Computed values

At the r2SCAN meta-GGA level, chalcopyrite lithium gallium ditelluride (I-42d, tetragonal) shows a crystallographic density Dx of 4.59 g/cc, a ΔE vs. competing phases of -30 meV atom⁻¹ and an E_coh of 2.98 eV/atom.
At the r²SCAN+rVV10 level, tetragonal InSn2Bi (I-42d, tetragonal) shows a crystallographic density Dx of 6.30 g/cc, a ΔE vs. competing phases of 99 meV atom⁻¹, an E_coh of 2.92 eV/atom and a density of states at the Fermi energy of 0.11 per eV per atom.
According to r2SCAN meta-GGA, cubic W7Zn (Im-3m, cubic) has a crystallographic density Dx of 17.95 g/cc, a ΔE vs. competing phases of 185 meV atom⁻¹, an E_coh of 6.97 eV/atom and a density of states at the Fermi energy of 0.64 per eV per atom.
According to r²SCAN+U, trigonal MgMn2O3 (P-3m1, trigonal) has a crystallographic density Dx of 4.84 g/cc and a ΔE vs. competing phases of 16 meV atom⁻¹.
According to r2SCAN meta-GGA, cubic BaPdSi (P2_13, cubic) has a crystallographic density Dx of 6.00 g/cc, a ΔE vs. competing phases of -111 meV atom⁻¹, an E_coh of 4.41 eV/atom and a density of states at the Fermi energy of 0.22 per eV per atom.
At the r2SCAN meta-GGA level, cubic Fe3Sb (Pm-3n, cubic) shows a crystallographic density Dx of 8.58 g/cc, a ΔE vs. competing phases of 114 meV atom⁻¹, an E_coh of 4.02 eV/atom and a density of states at the Fermi energy of 0.62 per eV per atom.
According to r²SCAN+rVV10, orthorhombic BiScSe3 (Pnma, orthorhombic) has a crystallographic density Dx of 6.15 g/cc, a ΔE vs. competing phases of 17 meV atom⁻¹ and an E_coh of 4.16 eV/atom.
According to r2SCAN meta-GGA, corundum-type Mg4Ta2O9 has a crystallographic density Dx of 6.20 g/cc, a ΔE vs. competing phases of -24 meV atom⁻¹ and an E_coh of 6.32 eV/atom.
According to r²SCAN+rVV10, tetragonal LaInSb (P4/nmm, tetragonal) (treated as non-magnetic) has a crystallographic density Dx of 6.47 g/cc, an E_coh of 4.19 eV/atom and a density of states at the Fermi energy of 0.265 per eV per atom.
At the DFT (PBEsol) level, orthorhombic KNbTeO6 (Ima2, orthorhombic) shows a crystallographic density Dx of 4.30 g/cc and a ΔE vs. competing phases of -46 meV atom⁻¹.
According to r2SCAN meta-GGA, orthorhombic CsBaH3 (Pnma, orthorhombic) has a crystallographic density Dx of 3.32 g/cc, a ΔE vs. competing phases of 75 meV atom⁻¹ and an E_coh of 2.36 eV/atom.
At the r²SCAN+rVV10 level, tetragonal MgZnTe2 (P-4m2, tetragonal) shows a crystallographic density Dx of 4.66 g/cc, a ΔE vs. competing phases of 21 meV atom⁻¹ and an E_coh of 2.89 eV/atom.
At the r²SCAN+U level, monoclinic SrMn4(PO4)6 (C2, monoclinic) shows a crystallographic density Dx of 3.30 g/cc and a ΔE vs. competing phases of 87 meV atom⁻¹.
At the r²SCAN+rVV10 level, trigonal TlCu3S2 (P-3m1, trigonal) shows a crystallographic density Dx of 5.77 g/cc, a ΔE vs. competing phases of 56 meV atom⁻¹ and an E_coh of 3.72 eV/atom.
According to r2SCAN meta-GGA, orthorhombic Y2Hf4Ga3N3 (Cmcm, orthorhombic) has a crystallographic density Dx of 9.64 g/cc, a ΔE vs. competing phases of 49 meV atom⁻¹, an E_coh of 5.99 eV/atom and a density of states at the Fermi energy of 0.37 per eV per atom.
According to r2SCAN meta-GGA, hexagonal Ca2HfO3 (P6_3/mmc, hexagonal) has a crystallographic density Dx of 6.68 g/cc and an E_coh of 6.13 eV/atom.
According to r2SCAN meta-GGA, PbAu8In7Se16 (P-4) has a crystallographic density Dx of 6.83 g/cc, a ΔE vs. competing phases of 27 meV atom⁻¹ and an E_coh of 3.17 eV/atom.
According to r2SCAN meta-GGA, rutile stannic oxide (P4_2/mnm, tetragonal) has a crystallographic density Dx of 6.89 g/cc, a ΔE vs. competing phases of -510 meV atom⁻¹ and an E_coh of 4.81 eV/atom. Measurements on it find a density of 6.95 g/cm³ (cassiterite, single crystal) and a cohesive energy of 4.76 eV per atom (heats of formation).
According to r2SCAN meta-GGA, monoclinic Cs2BaZn4Ga4Sb8O32 (P2, monoclinic) has a crystallographic density Dx of 6.18 g/cc, a ΔE vs. competing phases of 57 meV atom⁻¹ and an E_coh of 4.36 eV/atom.
At the r²SCAN+U+rVV10 level, orthorhombic NaNi2GaO6 (Pmm2, orthorhombic) shows a crystallographic density Dx of 4.45 g/cc and a ΔE vs. competing phases of 81 meV atom⁻¹.
At the r2SCAN meta-GGA level, trigonal Bi2HgZr4N3 (P-3m1, trigonal) shows a crystallographic density Dx of 9.11 g/cc, an E_coh of 5.43 eV/atom and a density of states at the Fermi energy of 0.32 per eV per atom.
At the r2SCAN meta-GGA level, orthorhombic molybdenum digermanide (Fddd, orthorhombic) shows a crystallographic density Dx of 8.88 g/cc, an E_coh of 4.54 eV/atom and a density of states at the Fermi energy of 0.169 per eV per atom. Experimentally, MoGe2 (β, MoSi2 type, I4/mmm) has a density of 8.91 g/cm³ (calculated from X-ray cell).
According to r2SCAN meta-GGA, monoclinic La2CoAlO6 (P2_1/c, monoclinic) (treated as non-magnetic) has a crystallographic density Dx of 6.98 g/cc and an E_coh of 6.41 eV/atom.
According to r2SCAN meta-GGA, CsPt8Si8 (P422) has a crystallographic density Dx of 9.77 g/cc, a ΔE vs. competing phases of 43 meV atom⁻¹, an E_coh of 5.55 eV/atom and a density of states at the Fermi energy of 0.17 per eV per atom.
At the r2SCAN meta-GGA level, tetragonal TiRe2Si2 (I4/mmm, tetragonal) shows a crystallographic density Dx of 11.51 g/cc and an E_coh of 6.47 eV/atom.
At the r2SCAN meta-GGA level, tetragonal Rh4IrCd2SiB2 (P4/mbm, tetragonal) shows a crystallographic density Dx of 11.25 g/cc, a ΔE vs. competing phases of 6 meV atom⁻¹, an E_coh of 5.26 eV/atom and a density of states at the Fermi energy of 0.23 per eV per atom.
At the r²SCAN+D4 level, triclinic (As4S6)(S8)3 (P1, triclinic) shows a crystallographic density Dx of 2.18 g/cc and a ΔE vs. competing phases of 37 meV atom⁻¹.
At the r2SCAN meta-GGA level, orthorhombic Cm3NbO7 (C222_1, orthorhombic) shows a crystallographic density Dx of 9.88 g/cc, a ΔE vs. competing phases of -11 meV atom⁻¹ and an E_coh of 6.84 eV/atom.
According to r2SCAN meta-GGA, orthorhombic barium monosilicide (Pnma, orthorhombic) has a crystallographic density Dx of 4.39 g/cc, a ΔE vs. competing phases of 11 meV atom⁻¹, an E_coh of 3.87 eV/atom and a density of states at the Fermi energy of 0.18 per eV per atom. Experimentally, BaSi (Cmcm) has a density of 4.433 g/cm³ (X-ray).
According to r2SCAN meta-GGA, monoclinic Pt2Zn (P2/m, monoclinic) has a crystallographic density Dx of 17.28 g/cc, a ΔE vs. competing phases of 21 meV atom⁻¹, an E_coh of 4.71 eV/atom and a density of states at the Fermi energy of 0.47 per eV per atom.
According to r2SCAN meta-GGA, monoclinic Bi8Ge3O18 (Cc, monoclinic) has a crystallographic density Dx of 8.31 g/cc, a ΔE vs. competing phases of 28 meV atom⁻¹ and an E_coh of 4.27 eV/atom.
According to r2SCAN meta-GGA, orthorhombic CoPtP (Pmn2_1, orthorhombic) has a crystallographic density Dx of 12.17 g/cc, a ΔE vs. competing phases of 20 meV atom⁻¹, an E_coh of 5.05 eV/atom and a density of states at the Fermi energy of 0.23 per eV per atom.